Task: estimate the PBEsol+D3(BJ) result for PNO [I212121] (+1.6% uniaxial strain along [100]).
Answer: atomic volume 12.3 A^3/atom

Task: estimate the r²SCAN+rVV10 result for KAuC2 [P42/mmc] (-1.2% biaxial strain in the (001) plane).
Answer: atomic volume 23.2 A^3/atom